| compound | space group | method | colour CIELAB (L*) | colour CIELAB (a*) | colour CIELAB (b*) | colour CIELAB (C*) |
|---|---|---|---|---|---|---|
| tetragonal Nb₂RhAu | P4/mmm, tetragonal | r2SCAN meta-GGA | 83 | 1 | 10 | 10 |
| Cu3Si | Imm2 | r2SCAN meta-GGA | 83 | -1 | 1 | 2 |
| monoclinic Mg₂AgZn₆ | C2/m, monoclinic | r2SCAN meta-GGA | 88 | 0.00 | -5 | 5 |
| tetragonal Pd₅InGe | P4/mmm, tetragonal | r2SCAN meta-GGA | 84 | 0.00 | 3 | 3 |